Simulation summary

the hafnium tantalum niobium nitride HfTa<sub>2</sub>Nb<sub>3</sub>N<sub>6</sub> (space group P-6m2) was studied in AM05, where its D(E) averaged from about 0.4 eV below to about 0.4 eV above E<sub>F</sub> equals 0.231 states/eV per atom. PdPtSe4 (space group P21/c) was studied in DFT (r2SCAN), where its V/N equals 20.0 Å3/atom. Within r2SCAN+SOC, substitutional Sb on the Sn site (site 2 of 2) in niobium molybdenum tin sulfide NbMoSn<sub>2</sub>S<sub>8</sub> (space group Pmm2) (1/4 substitution) is found to have a D(E) averaged from about 0.4 eV below to about 0.4 eV above E<sub>F</sub> of 0.325 states/eV per atom. The (001) face of intermetallic AuCu<sub>3</sub>Al<sub>2</sub> (space group I4<sub>1</sub>/amd) (slab thickness = 17.2 Å) was studied in BLYP, where its work function φ equals 3.93 eV. AgAt (space group F-43m) was studied in r2SCAN+D3(BJ), where its V/N equals 37.7 Å3/atom. Au substituting for Ag in Ni4AgIn (space group F-43m) (1 in 4) was studied in HISS (remark: not the ground state; doubtful), where its D(E) averaged from about 0.4 eV below to about 0.4 eV above E<sub>F</sub> equals 0.558 states/eV per atom. The (100) face of intermetallic HfNb<sub>2</sub>Sn (space group P2<sub>1</sub>/m) (slab thickness = 12.7 Å) was studied in DFT (r2SCAN), where its work function φ equals 3.84 eV. Within WC, In substituting for Zn in Ta4ZnC2P (space group P-6m2) (1 in 4) (remark: doubtful: it includes the strain energy of another functional's geometry) is found to have a substitution energy of -0.15 eV. Within DFT (PBEsol), the (100) face of strontium chloride SrCl<sub>4</sub> (space group P-1) (slab thickness = 10.2 Å) is found to have an ionisation energy of 7.36 eV. The (110) face of vanadium niobium tantalum carbide V<sub>2</sub>NbTa<sub>2</sub>C<sub>5</sub> (space group I4/mmm) (slab thickness = 8.7 Å) was studied in hybrid DFT (HSE06), where its calculated band gap equals 0.00 eV. Within HSE03, the (110) face of zirconium titanium nitride Zr<sub>3</sub>Ti<sub>2</sub>N<sub>5</sub> (space group I4/mmm) (slab thickness = 8.9 Å) (remark: doubtful: it includes the strain energy of another functional's geometry) is found to have a γ<sub>surf</sub> of 1.39 J m⁻². the cesium copper silver oxide Cs<sub>4</sub>CuAg<sub>3</sub>O<sub>4</sub> (space group Fmm2) was studied in DFT (r2SCAN), where its conduction-band effective mass equals 0.42 m_e. Within MS-B86bl, a neutral H interstitial in Pd<sub>3</sub>SbO<sub>8</sub> (space group R-3m) (24-atom simulation cell, with respect to the elemental phases) (remark: doubtful: it includes the strain energy of another functional's geometry) is found to have an E<sub>form</sub> of -0.54 eV. Within DFT (PBEsol), the (100) face of intermetallic ScZn<sub>2</sub>Ga<sub>2</sub> (space group I4/mmm) (slab thickness = 3.9 Å) is found to have a γ<sub>surf</sub> of 1.26 J m⁻². intermetallic La<sub>3</sub>Pd<sub>2</sub>Au<sub>3</sub> (space group Cmcm) was studied in DFT (LDA) (remark: doubtful: it includes the strain energy of another functional's geometry), where its E<sub>form</sub> equals -0.78 eV/atom. Within DFT (r2SCAN), WSi<sub>2</sub>O<sub>6</sub> (space group C2/c) is found to have an E<sub>form</sub> of -2.58 eV/atom.